Calculated properties

[DD-PBE0 on HSE06 geometries] monoclinic hafnium(IV) oxide, Cu–S complex (Cuᵢ–S_{O}), charge +2, spin 1/2, on the O site with 3 Hf at a mean 2.08 Å, about C1 symmetry, nucleus: Cu with 3 O at 1.91 to 1.95 Å, 1 S at 2.25 Å and 2 Hf at 2.60 to 2.61 Å, part of the defect and with the most spin (remark: transition-metal guests' couplings missed their lab check; the orbital term is left out, and may be large): dipolar ⁶³Cu hyperfine coupling A_dip (A∥ = A_iso + 2A_dip) = -223 MHz
[HSE06 hybrid DFT] cassiterite (tin(IV) oxide), Cu-on-Sn substitution, charge 0, spin 3/2, about C2v symmetry, nucleus: Cu with 6 O at 1.92 to 2.08 Å, part of the defect and with the most spin (remark: transition-metal guests' couplings missed their lab check; the ground state is unsure; the orbital term is left out, and may be large): dipolar ⁶³Cu hyperfine coupling A_dip (A∥ = A_iso + 2A_dip) = -12.7 MHz